When SrGa2In2 (Imm2) (-2.4% biaxial strain in the (010) plane) is calculated with PBEsol, the density of states N(E) averaged over approximately E_F ± 0.2 eV is 0.315 states/eV per atom.